Computed values

La2Bi2Ti3O12 (space group I4/mmm), holes
functional: HSE06 with spin–orbit coupling
(PF/τ)_max (300 K): 21 ×10¹⁰ W/(m K² s)
(PF/τ)_max (600 K): 48 ×10¹⁰ W/(m K² s)
(PF/τ)_max (900 K): 61 ×10¹⁰ W/(m K² s)

rock-salt LaSb (space group Fm-3m), holes
functional: HSE06 with spin–orbit coupling
(PF/τ)_max (300 K): 5.5 ×10¹⁰ W/(m K² s)
(PF/τ)_max (600 K): 19 ×10¹⁰ W/(m K² s)
(PF/τ)_max (900 K): 33 ×10¹⁰ W/(m K² s)

AgHg2InS4 (space group I-42m), electrons
functional: HSE06 with spin–orbit coupling
(PF/τ)_max (300 K): 1.3 ×10¹⁰ W/(m K² s)
(PF/τ)_max (600 K): 3.5 ×10¹⁰ W/(m K² s)
(PF/τ)_max (900 K): 6.4 ×10¹⁰ W/(m K² s)

orthorhombic CsCuS4 (space group P2_12_12_1), free holes
functional: r²SCAN with spin–orbit coupling
remark: The holes are so heavy that they may hop rather than move in bands, which the calculation assumes
(PF/τ)_max (300 K): 11 ×10¹⁰ W/(m K² s)
(PF/τ)_max (600 K): 16 ×10¹⁰ W/(m K² s)
(PF/τ)_max (900 K): 17 ×10¹⁰ W/(m K² s)

davanite (K2TiSi6O15), conduction-band electrons
functional: HSE06 with spin–orbit coupling
remark: The electrons are so heavy that they may hop rather than move in bands, which the calculation assumes
(PF/τ)_max (300 K): 1.7 ×10¹⁰ W/(m K² s)
(PF/τ)_max (600 K): 1.4 ×10¹⁰ W/(m K² s)
(PF/τ)_max (900 K): 1.2 ×10¹⁰ W/(m K² s)

tetragonal Ag2HgGeTe4 (space group I-4), free holes
functional: r²SCAN with spin–orbit coupling
remark: The undoped crystal's own electrons and holes change the coefficient by 10 μV/K or more up to 10¹⁹ per cm³ at 300 K, up to 10¹⁹ at 600 K and up to 10²⁰ at 900 K, and the second set's often at heavier doping and lower temperature too. Those values, of which some even have their sign reversed, hang on the gap, and on giving electrons and holes the same relaxation time. r2SCAN usually makes a gap too narrow. HSE06 gives these bands a gap of 0.33 eV
(PF/τ)_max (300 K): 4.7 ×10¹⁰ W/(m K² s)
(PF/τ)_max (600 K): 16 ×10¹⁰ W/(m K² s)
(PF/τ)_max (900 K): 31 ×10¹⁰ W/(m K² s)

tetragonal AgBiMo2O8 (space group I-4), free holes
functional: HSE06 with spin–orbit coupling
remark: The holes are so heavy that they may hop rather than move in bands, which the calculation assumes
(PF/τ)_max (300 K): 8.8 ×10¹⁰ W/(m K² s)
(PF/τ)_max (600 K): 12 ×10¹⁰ W/(m K² s)
(PF/τ)_max (900 K): 13 ×10¹⁰ W/(m K² s)

RbSn2(PO4)3 (space group R-3), electrons
functional: r²SCAN with spin–orbit coupling
(PF/τ)_max (300 K): 3.0 ×10¹⁰ W/(m K² s)
(PF/τ)_max (600 K): 8.2 ×10¹⁰ W/(m K² s)
(PF/τ)_max (900 K): 15 ×10¹⁰ W/(m K² s)

monoclinic Ca5Ge2N6 (space group C2/c), free holes
functional: r²SCAN with spin–orbit coupling
(PF/τ)_max (300 K): 8.8 ×10¹⁰ W/(m K² s)
(PF/τ)_max (600 K): 15 ×10¹⁰ W/(m K² s)
(PF/τ)_max (900 K): 17 ×10¹⁰ W/(m K² s)

hexagonal Rb3Bi, free holes
functional: r²SCAN with spin–orbit coupling
remark: The undoped crystal's own electrons and holes change the coefficient by 10 μV/K or more up to 10²⁰ per cm³ at 300 K, up to 10²¹ at 600 K and up to 10²¹ at 900 K, and the second set's often at heavier doping and lower temperature too. Those values, of which some even have their sign reversed, hang on the overlap, and on giving electrons and holes the same relaxation time. r2SCAN can close a real gap. HSE06 gives these bands no gap
(PF/τ)_max (300 K): 14 ×10¹⁰ W/(m K² s)
(PF/τ)_max (600 K): 10 ×10¹⁰ W/(m K² s)
(PF/τ)_max (900 K): 3.4 ×10¹⁰ W/(m K² s)

rhombohedral Ag3BO3 (space group R-3c), free holes
functional: HSE06 with spin–orbit coupling
(PF/τ)_max (300 K): 16 ×10¹⁰ W/(m K² s)
(PF/τ)_max (600 K): 18 ×10¹⁰ W/(m K² s)
(PF/τ)_max (900 K): 20 ×10¹⁰ W/(m K² s)

rhombohedral Na3Rh(NO2)6 (space group R-3m), free holes
functional: r²SCAN with spin–orbit coupling
(PF/τ)_max (300 K): 22 ×10¹⁰ W/(m K² s)
(PF/τ)_max (600 K): 28 ×10¹⁰ W/(m K² s)
(PF/τ)_max (900 K): 28 ×10¹⁰ W/(m K² s)

rhombohedral AlGeS (space group R-3m), free holes
functional: r²SCAN with spin–orbit coupling
remark: The undoped crystal's own electrons and holes change the coefficient by 10 μV/K or more up to 10¹⁸ per cm³ at 600 K and up to 10¹⁹ at 900 K, and the second set's often at heavier doping and lower temperature too. Those values hang on the gap, and on giving electrons and holes the same relaxation time. r2SCAN usually makes a gap too narrow. HSE06 gives these bands a gap of 0.78 eV
maximum PF/τ at 300 K with a Seebeck coefficient of at least 100 μV/K in magnitude: 4.1 ×10¹⁰ W/(m K² s)
maximum PF/τ at 600 K with a Seebeck coefficient of at least 100 μV/K in magnitude: 13 ×10¹⁰ W/(m K² s)

beta-ZnMoO4, free holes
functional: r²SCAN with spin–orbit coupling
(PF/τ)_max (300 K): 30 ×10¹⁰ W/(m K² s)
(PF/τ)_max (600 K): 41 ×10¹⁰ W/(m K² s)
(PF/τ)_max (900 K): 43 ×10¹⁰ W/(m K² s)

orthorhombic Ca2AuN (space group Cmcm), free holes
functional: HSE06 with spin–orbit coupling
(PF/τ)_max (300 K): 20 ×10¹⁰ W/(m K² s)
(PF/τ)_max (600 K): 24 ×10¹⁰ W/(m K² s)
(PF/τ)_max (900 K): 18 ×10¹⁰ W/(m K² s)

MgBeSe2 (space group I-42d), holes
functional: r²SCAN with spin–orbit coupling
(PF/τ)_max (300 K): 9.2 ×10¹⁰ W/(m K² s)
(PF/τ)_max (600 K): 28 ×10¹⁰ W/(m K² s)
(PF/τ)_max (900 K): 47 ×10¹⁰ W/(m K² s)

K2CN2 (space group C2/m), electrons
functional: HSE06 with spin–orbit coupling
(PF/τ)_max (300 K): 3.6 ×10¹⁰ W/(m K² s)
(PF/τ)_max (600 K): 9.9 ×10¹⁰ W/(m K² s)
(PF/τ)_max (900 K): 18 ×10¹⁰ W/(m K² s)

orthorhombic Sr3InP3 (space group Pnma), conduction-band electrons
functional: HSE06 with spin–orbit coupling
maximum PF/τ at 300 K with a Seebeck coefficient of at least 100 μV/K in magnitude: 6.2 ×10¹⁰ W/(m K² s)

monoclinic PtGeSeS2 (space group C2/m), conduction-band electrons
functional: HSE06 with spin–orbit coupling
(PF/τ)_max (300 K): 7.3 ×10¹⁰ W/(m K² s)
(PF/τ)_max (600 K): 20 ×10¹⁰ W/(m K² s)
(PF/τ)_max (900 K): 34 ×10¹⁰ W/(m K² s)

orthorhombic MgSnAsP (space group I2_12_12_1), free holes
functional: HSE06 with spin–orbit coupling
maximum PF/τ at 300 K with a Seebeck coefficient of at least 100 μV/K in magnitude: 9.2 ×10¹⁰ W/(m K² s)

rhombohedral SnNb2O6 (space group R3), free holes
functional: HSE06 with spin–orbit coupling
(PF/τ)_max (300 K): 16 ×10¹⁰ W/(m K² s)
(PF/τ)_max (600 K): 14 ×10¹⁰ W/(m K² s)
(PF/τ)_max (900 K): 11 ×10¹⁰ W/(m K² s)

LiTaO3 (space group Cmcm), holes
functional: r²SCAN with spin–orbit coupling
(PF/τ)_max (300 K): 13 ×10¹⁰ W/(m K² s)
(PF/τ)_max (600 K): 39 ×10¹⁰ W/(m K² s)
(PF/τ)_max (900 K): 53 ×10¹⁰ W/(m K² s)

tetragonal MgCdZn2S4 (space group I-42m), free holes
functional: HSE06 with spin–orbit coupling
(PF/τ)_max (300 K): 18 ×10¹⁰ W/(m K² s)
(PF/τ)_max (600 K): 52 ×10¹⁰ W/(m K² s)
(PF/τ)_max (900 K): 84 ×10¹⁰ W/(m K² s)

NdAlO3 (space group R-3c), holes
functional: r²SCAN with spin–orbit coupling
(PF/τ)_max (300 K): 31 ×10¹⁰ W/(m K² s)
(PF/τ)_max (600 K): 56 ×10¹⁰ W/(m K² s)
(PF/τ)_max (900 K): 70 ×10¹⁰ W/(m K² s)

Cs2RbBiF6 (space group Fm-3m), electrons
functional: r²SCAN with spin–orbit coupling
remark: The electrons are so heavy that they may hop rather than move in bands, which the calculation assumes
(PF/τ)_max (300 K): 15 ×10¹⁰ W/(m K² s)
(PF/τ)_max (600 K): 15 ×10¹⁰ W/(m K² s)
(PF/τ)_max (900 K): 12 ×10¹⁰ W/(m K² s)

monoclinic Hg2P3Cl (space group C2/c), conduction-band electrons
functional: r²SCAN with spin–orbit coupling
maximum PF/τ at 300 K with a Seebeck coefficient of at least 100 μV/K in magnitude: 4.6 ×10¹⁰ W/(m K² s)
maximum PF/τ at 600 K with a Seebeck coefficient of at least 100 μV/K in magnitude: 12 ×10¹⁰ W/(m K² s)

orthorhombic Ca3VN3 (space group Cmcm), free holes
functional: HSE06 with spin–orbit coupling
(PF/τ)_max (300 K): 43 ×10¹⁰ W/(m K² s)
(PF/τ)_max (600 K): 55 ×10¹⁰ W/(m K² s)
(PF/τ)_max (900 K): 61 ×10¹⁰ W/(m K² s)

matlockite-type SmOCl, conduction-band electrons
functional: r²SCAN with spin–orbit coupling
maximum PF/τ at 300 K with a Seebeck coefficient of at least 100 μV/K in magnitude: 3.1 ×10¹⁰ W/(m K² s)
maximum PF/τ at 600 K with a Seebeck coefficient of at least 100 μV/K in magnitude: 9.4 ×10¹⁰ W/(m K² s)

TlHP2O7 (space group P21/c), electrons
functional: r²SCAN with spin–orbit coupling
(PF/τ)_max (300 K): 3.1 ×10¹⁰ W/(m K² s)
(PF/τ)_max (600 K): 8.3 ×10¹⁰ W/(m K² s)
(PF/τ)_max (900 K): 14 ×10¹⁰ W/(m K² s)

tetragonal Si2BAs (space group I-42d), conduction-band electrons
functional: r²SCAN with spin–orbit coupling
remark: The undoped crystal's own electrons and holes change the coefficient by 10 μV/K or more up to 10¹⁸ per cm³ at 300 K, up to 10¹⁹ at 600 K and up to 10²⁰ at 900 K, and the second set's often at heavier doping and lower temperature too. Those values hang on the gap, and on giving electrons and holes the same relaxation time. r2SCAN usually makes a gap too narrow. HSE06 gives these bands a gap of 0.58 eV
(PF/τ)_max (300 K): 9.6 ×10¹⁰ W/(m K² s)
(PF/τ)_max (600 K): 22 ×10¹⁰ W/(m K² s)
(PF/τ)_max (900 K): 34 ×10¹⁰ W/(m K² s)

perrierite-type Sr4Ti5Si4O22 (space group C2/m), free holes
functional: HSE06 with spin–orbit coupling
remark: The holes are so heavy that they may hop rather than move in bands, which the calculation assumes
(PF/τ)_max (300 K): 4.4 ×10¹⁰ W/(m K² s)
(PF/τ)_max (600 K): 4.5 ×10¹⁰ W/(m K² s)
(PF/τ)_max (900 K): 4.9 ×10¹⁰ W/(m K² s)

6H-perovskite Ba3MgSb2O9, conduction-band electrons
functional: r²SCAN with spin–orbit coupling
(PF/τ)_max (300 K): 2.6 ×10¹⁰ W/(m K² s)
(PF/τ)_max (600 K): 7.4 ×10¹⁰ W/(m K² s)
(PF/τ)_max (900 K): 12 ×10¹⁰ W/(m K² s)